Calculated properties

1. pair of neutral Ar and Pb atoms in vacuum, lowest-energy state found, zero impact parameter, as a function of c.m. collision energy: scalar-relativistic Hartree-Fock (remark: not checked against measurements) minimum internuclear distance at a collision energy of 300 eV 0.884 angstrom, minimum internuclear distance at a collision energy of 1000 eV 0.635 angstrom, minimum internuclear distance at a collision energy of 3000 eV 0.4431 angstrom
2. pair of neutral Sc and Xe atoms in vacuum, lowest-energy state found, zero impact parameter, as a function of c.m. collision energy: scalar-relativistic MP2 (remark: not checked against measurements) minimum internuclear distance at a collision energy of 1 eV 2.587 angstrom, minimum internuclear distance at a collision energy of 3 eV 2.231 angstrom, minimum internuclear distance at a collision energy of 10 eV 1.862 angstrom, minimum internuclear distance at a collision energy of 30 eV 1.531 angstrom, minimum internuclear distance at a collision energy of 100 eV 1.176 angstrom, minimum internuclear distance at a collision energy of 300 eV 0.882 angstrom